At the AM05 level, a neutral Va_O center (site 6 of 8) in In2Mg3SiO8 [P1] (28-atom cell, from the pure elements) (remark: doubtful: it includes the strain energy of another functional's geometry) shows a formation energy of 4.96 eV.
At the MS2 level, AlGaSb2 [P-4m2] (remark: doubtful: it includes the strain energy of another functional's geometry) shows an energy of mixing from GaSb and AlSb in the F-43m structure of 2.383 meV/atom.